First-principles data

formula & space group & theory & average Bader volume per Ca atom [Å³] & average Bader volume per Ni atom [Å³] & average Bader volume per In atom [Å³] \\
\hline
Ca$_{4}$Ni$_{3}$In$_{16}$ & #123 & r2SCAN & 14.4 & 16.6 & 26.4 \\